Calculated properties

crystal  space group  system  functional  result
Ta₂Nb₅P₇  C2/m, monoclinic  -  MACE-MPA-0 (machine-learned potential)  modulus of rigidity (Hill average) 69.05 GPa; Hill-averaged Young's modulus 177.8 GPa
scheelite-type PbWO4  I41/a  -  r²SCAN+rVV10  modulus of rigidity (Hill average) 27.80 GPa; Hill-averaged Young's modulus 74.80 GPa; elastic modulus C11 121.9 GPa; elastic modulus C12 78.35 GPa; elastic modulus C13 57.48 GPa
ZrMoO4F2  Pmmm  -  PET-OMAD-S (machine-learned potential)  modulus of rigidity (Hill average) 67.43 GPa; Hill-averaged Young's modulus 174.4 GPa
Al₂AsSb  P4̄m2, tetragonal  on the lattice of Ga2AsSb  PBE+D3  modulus of rigidity (Hill average) 34.06 GPa; Hill-averaged Young's modulus 85.61 GPa; elastic modulus C11 110.5 GPa; elastic modulus C12 22.30 GPa; elastic modulus C13 43.27 GPa
Pt₃NiGe₂Si₂  Pm, monoclinic  -  SevenNet-l3i5 (machine-learned potential)  modulus of rigidity (Hill average) 30.32 GPa; Hill-averaged Young's modulus 85.40 GPa; Poisson's ratio from the Hill-averaged bulk and shear moduli 0.408; polycrystalline longitudinal sound velocity 4.138 km/s; transverse acoustic velocity vT in polycrystalline form 1.628 km/s; elastic Debye temperature θD 221.1 K
Zn₂SSe  R3m, rhombohedral  -  PW91  modulus of rigidity (Hill average) 29.46 GPa; Hill-averaged Young's modulus 77.19 GPa; elastic modulus C11 110.5 GPa; elastic modulus C12 47.65 GPa; elastic modulus C13 42.01 GPa
Zr₂NbAl₉  C2/m, monoclinic  -  MACE-MPA-0 (machine-learned potential)  modulus of rigidity (Hill average) 98.55 GPa; Hill-averaged Young's modulus 233.7 GPa; Poisson's ratio from the Hill-averaged bulk and shear moduli 0.186; polycrystalline longitudinal sound velocity 7.674 km/s; transverse acoustic velocity vT in polycrystalline form 4.767 km/s; elastic Debye temperature θD 614.1 K
Mg₂Pt  P6₂22, hexagonal  -  PET-OMat-S (machine-learned potential)  modulus of rigidity (Hill average) 31.87 GPa; Hill-averaged Young's modulus 84.07 GPa; elastic modulus C11 139.2 GPa; elastic modulus C12 56.03 GPa; elastic modulus C13 42.65 GPa; elastic modulus C33 136.9 GPa